Simulation summary

## Al6Se5S [#156], -1.5% isotropic strain within the (0001) plane
HSE06+D3 results
electron effective mass: 0.52 electron masses

## SiS2 [I4/mcm]
rev-vdW-DF2 results
electron effective mass: 0.76 electron masses

## MgGa2HfN4 [P2/m]
LAK results
electron effective mass: 0.48 electron masses

## Pb3STe2 [#71], (010) biaxial strain, ε_∥ = +3%, ε_⊥ = 0
DFT (r2SCAN) results
remark: doubtful
electron effective mass: 0.17 electron masses

## RbAg2AuSe2 [#12]
DFT-PBEsol results
electron effective mass: 0.34 electron masses

## LiLa2O3H [#71], sheared by +4.5% between the [100] and [010] axes
hybrid DFT (HSE06) results
electron effective mass: 0.58 electron masses

## Ga4AlP2As3 [#44]
DFT (r2SCAN) results
electron effective mass: 0.18 electron masses

## orthorhombic-I ZrO2
DFT-PBEsol results
electron effective mass: 1.35 electron masses